Computed values

Formula; System; Method; Remark; ⁷¹Ga quadrupole coupling constant (C_Q) [MHz]; Electric field gradient asymmetry parameter
InGaZnO4 in a low-density amorphous state at 5.53 g/cm³; "Ga atom (bonded to 4 O; 3.41 Å from the defect) at an O vacancy holding two H (charge 0; as two H on metals; the missing O was bonded to 3 In and 1 Ga; nearest metals Ga at 1.9 Å, In at 2.3 Å, In at 2.4 Å, In at 2.8 Å and In at 3.6 Å)"; r²SCAN; "such values missed their lab check; a learned potential made the glass; includes a lasting rearrangement of the glass"; -11.9; 0.21